Computed values

Zr2Ir2GaAl in P-6m2 by r²SCAN+rVV10 (remark: doubtful: it includes the strain energy of another functional's geometry) => formation energy -0.9 eV per atom
Fe4Ni5 in I4/mmm by LDA (remark: doubtful: it includes the strain energy of another functional's geometry) => formation energy 0.0 eV per atom
BaSn6 in Cmcm by LDA (remark: doubtful: it includes the strain energy of another functional's geometry) => formation energy -0.3 eV per atom
Lu6In2N in Fm-3m by vdW-DF-cx => formation energy -0.7 eV per atom
Hg2Se3Te2Zn3 in Cm by r2SCAN => formation energy -0.5 eV per atom
Ge3O8Pb5 in I4mm by LDA (remark: doubtful: it includes the strain energy of another functional's geometry) => formation energy -1.3 eV per atom
PbZn5S4Se2 in P3m1 by LDA (remark: doubtful: it includes the strain energy of another functional's geometry) => formation energy -0.7 eV per atom
CdHfO3 (cadmium hafnate) in R32, R3 ordering, 12% unlike pairs by r2SCAN => formation energy -2.7 eV per atom
Li8O8PbSn in Amm2 by PBEsol => formation energy -1.8 eV per atom
Mg3S4Ta in Cmmm by HSE06 (remark: doubtful: it includes the strain energy of another functional's geometry) => formation energy -1.1 eV per atom
AgFeRh in P4/nmm by r2SCAN (remark: not the ground state; doubtful: it includes the strain energy of another functional's geometry) => formation energy 0.1 eV per atom
SnGe5SeTe5 in Cm by PET-OMAD-S (machine-learned potential) => formation energy -0.2 eV per atom
F2OPb2 in P42/nmc by LDA (remark: doubtful: it includes the strain energy of another functional's geometry) => formation energy -2.0 eV per atom
Ni2PbV in P21/m by BEEF-vdW (remark: doubtful: it includes the strain energy of another functional's geometry) => formation energy 0.2 eV per atom
TlSbF6 (thallium hexafluoroantimonate) in R-3 by LDA => formation energy -2.4 eV per atom
AsGaIn2P2 in Immm by WC (remark: doubtful: it includes the strain energy of another functional's geometry) => formation energy 0.0 eV per atom
AuAgPd6In4 in P3m1 by MACE-MPA-0 (machine-learned potential) => formation energy -0.4 eV per atom
Cu6LuS8 in Fm-3m by PBEsol => formation energy -0.4 eV per atom
NbB4 in Immm by SCAN (remark: doubtful: it includes the strain energy of another functional's geometry) => formation energy 0.0 eV per atom
HfLaNbO6 in P312 by HSE06 => formation energy -3.4 eV per atom
ordered Sn0.25Ge0.625Si0.125 in Pmm2 by r2SCAN => formation energy 0.1 eV per atom
Li4MnO12P3V in P1 by SOGGA => formation energy -2.2 eV per atom
InSiTe3 in C2/m by rev-vdW-DF2 => formation energy -0.2 eV per atom
Co8NiRu2 in C2/m by HSE06 (remark: doubtful: it includes the strain energy of another functional's geometry) => formation energy -0.1 eV per atom
Cd4HgTe6Zn in P1 by r2SCAN => formation energy -0.5 eV per atom
Co4ReY in F-43m by r2SCAN => formation energy 0.1 eV per atom
Re3Se6TaTe2 in P-6m2 by PET-OMat-S (machine-learned potential) (remark: doubtful: it includes the strain energy of another functional's geometry) => formation energy -0.1 eV per atom
Fe2ReSi3 in Cmmm by r2SCAN (remark: doubtful) => formation energy -0.1 eV per atom
F2GeO6P2 in P-3 by r²SCAN+D3(BJ) => formation energy -2.4 eV per atom
C6H9BrN2S2 in C2/c by optB88-vdW (remark: doubtful: it includes the strain energy of another functional's geometry) => formation energy -0.1 eV per atom
CoFe3Ni4 in P4/mmm by SevenNet-l3i5 (machine-learned potential) => formation energy -0.1 eV per atom
Dy2IrRu3Si4 in C222 by PBEsol => formation energy -1.0 eV per atom